Simulation summary

Ag2InBS4 (I-4) | r²SCAN | enthalpy of formation -0.45 eV per atom
ordered CdSe0.2S0.8 (R3m) | Boltzmann equation in r2SCAN | relative coherence contribution to the lattice thermal conductivity at room temperature (BTE, r2SCAN) 1.43 % | lattice thermal conductivity anisotropy ratio κ_max/κ_min at room temperature (BTE, r2SCAN) 1.11 | lowest directional κ_L at room temperature (r2SCAN, phonon BTE) 7.55 W m⁻¹ K⁻¹ | r2SCAN BTE mode-averaged phonon linewidth normalized by frequency at room temperature 1.31 % | direction-averaged lattice contribution to the thermal conductivity at room temperature from Boltzmann transport theory at the r2SCAN level 8.11 W m⁻¹ K⁻¹
LaAuO (P4/nmm) | r²SCAN | shear modulus G 15 GPa | Young's modulus of elasticity 43 GPa
Hf4Co (Cmcm) | r²SCAN | computed electronic band gap 0.00 eV
spinel magnesium orthogermanate | r2SCAN+rVV10 | shear modulus G 110 GPa | Young's modulus of elasticity 274 GPa; vs measured: shear modulus = 110 GPa (spinel, single crystal, 298 K)
Na3BaGe3 (C2/m) | r²SCAN | shear modulus G 15 GPa | Young's modulus of elasticity 38 GPa
Sc4Zn3Ga (Im-3m), (110) surface | r²SCAN | surface energy per unit area 1.44 J m-2
Sr3Pd2 (R-3) | r2SCAN+rVV10 | ρ 5.20 g/cc | energy above the lowest-energy combination of other phases -17 meV atom⁻¹ | cohesive energy (E_coh) 3.46 eV per atom | DOS(E_F) 0.38 per eV per atom
MgFeGaO4 (Imma) | r²SCAN | max. atomic moment 3.95 μB | magnetisation μ_0M 0.00 T | ferromagnetic stabilization energy relative to the lowest competing magnetic order -16 meV per magnetic atom
AgGeSiP3 (Cm) | r2SCANh | computed electronic band gap 0.39 eV
Sc5Se3 (Pnma) | r²SCAN | V/N 19.6 A^3/atom
ordered Hg0.5Cd0.5Te0.5Se0.5 (R3m) | r2SCANh | computed electronic band gap 0.45 eV
Y4CBi2 (I4/mmm) | r2SCAN+rVV10 | enthalpy of formation -0.84 eV per atom
Cs2Zn3SnP4 (C222), temperature: 300 | Boltzmann equation in r2SCAN+rVV10 | direction-averaged lattice contribution to the thermal conductivity at room temperature from Boltzmann transport theory at the r2SCAN level 2.01 W m⁻¹ K⁻¹ | lattice thermal conductivity along the least conductive direction at room temperature (dispersion-corrected r2SCAN) 1.42 W m⁻¹ K⁻¹ | maximum-to-minimum directional phonon thermal conductivity ratio at room temperature from vdW-corrected r²SCAN 1.66 | mean phonon Γ/ω (r2SCAN+vdW, 300 K) 3.5 % | relative coherence contribution to the lattice thermal conductivity at room temperature (BTE, r2SCAN) 8.00 %
Ba2YGaTe5 (Cmc21) | r²SCAN | lattice thermal conductivity along the a axis at room temperature from the Boltzmann transport equation with r2SCAN 2.24 W m⁻¹ K⁻¹ | b-axis lattice thermal conductivity at room temperature from the Boltzmann transport equation with r2SCAN 0.51 W m⁻¹ K⁻¹ | c-axis lattice thermal conductivity at room temperature from the Boltzmann transport equation with r2SCAN 0.77 W m⁻¹ K⁻¹ | thermal-conductivity-weighted median phonon mean free path at room temperature from r2SCAN BTE calculations 20.1 nm | isotope-pure κ_ph at room temperature, averaged over directions (BTE, r2SCAN) 1.18 W m⁻¹ K⁻¹ | relative weight of four-phonon processes in the scattering of heat-conducting phonons at room temperature (r2SCAN Boltzmann transport) 8.3 %
chalcopyrite lithium aluminum ditelluride | PBEsol, with HSE06's band energies | n-type weighted mobility μ_n(m_d*/m_0)^(3/2) 49 cm²/(V s) | μ_e along c 130 cm²/(V s)